Simulation summary

pentatitanium trisilicide [No. 193], Ga_Si defect; PBEsol on r²SCAN geometries (remark: not checked against measurements); solution energy (against bulk Ga and bulk Si): 0.96 eV